Calculated properties

When Zr₃Ge₃N₈ (C2, monoclinic) ((100) in-plane biaxial strain of -1%) is calculated with r²SCAN, the longest distance from Zr to its first shell of neighbours is 2.186 Å and the strain normal to the (100) plane is 1.406 %.

When Zn2AsBr (P3m1) is calculated with PET-MAD-S 1.6 (machine-learned potential), the lowest optical phonon at the zone centre (negative if imaginary) is 49.51 cm⁻¹.

When ScCuS2 (P3m1) (at 1.5 GPa) is calculated with PBE, the static dielectric constant is 20.

When Sr2FeMoO6 (Fm-3m) (at 4.5 GPa) is calculated with PBE, the density of states within about 0.2 eV of the Fermi level is 0.171 states/eV per atom, the spin polarisation near the Fermi level is -99.23 % and the largest spin moment on one atom is 3.724 μB.

When thallium bismuth sulfide (R3̄m, rhombohedral) (under uniaxial strain of -3.6% in the [112̄0] direction, other dimensions fixed) is calculated with LDA (remark: without LO-TO splitting), the highest zone-center phonon is 252 cm⁻¹.

We ran PBE on ordered Hg₀.₅Zn₀.₅Se₀.₂₅Te₀.₇₅ (Pm, monoclinic) ((001) in-plane biaxial strain of -2%) and found that its calculated band gap is 0.0 eV.

We ran rev-vdW-DF2 on PbReSe₄ (P3m1, trigonal) (at 0.5 GPa) and found that its magnetic moment is 0.1 μB per atom.

We ran PBE on Bi₃V₃N₈ (Pm, monoclinic) (under uniaxial strain of +2.4% in the [100] direction, other dimensions fixed) and found that its electron effective mass is 0.77 electron masses.